SnCdTe2 (R-3m) by MACE-MPA-0 (machine-learned potential) => formation energy -0.33 eV/atom